First-principles data

WMoS4 (tungsten molybdenum sulfide) (P-6m2) (+4.5% (0001) biaxial strain) was studied in PET-OMat-S+D3(BJ) (machine-learned potential), where its atomic volume equals 18.8 Å³ per atom.